First-principles data

* Ti2AgAl3 in P3m1: HSE12s D(E) averaged from about 0.4 eV below to about 0.4 eV above EF 0.478 states/eV per atom